First-principles data

Task: estimate the r2SCAN result for barium-doped HfO2 in the polar Pca2_1 phase, Ba on 6.25% of cation sites with compensating V_O on 3.12% of O sites (in-plane lattice fixed to the polar phase's (111) plane at +2% biaxial strain, most stable orientation of this phase, one Hf30Ba2O62 special quasirandom structure) (remark: not checked against measurements).
Answer: energy relative to the polar Pca21 film 0.0 meV per formula unit